Al4AsP3O16 (I-4, no. 82)
functional: PBE
remark: doubtful: it includes the strain energy of another functional's geometry
energy of mixing from AlAsO4 and AlPO4 in the I-4 structure: 2.197 meV/atom